Compound & Space group & System & Method & r_min(O–Bi), charge state q = 0 [Å] & off-center distance of the O dopant, charge state 0 [Å] \\
\hline
rhombohedral Bi2Se3 & R-3m & oxygen-for-selenium substitution (OSe), on the 6c site with 3 Bi neighbours at a mean 2.85 Å & HSE06 & 2.28 & 0.93 \\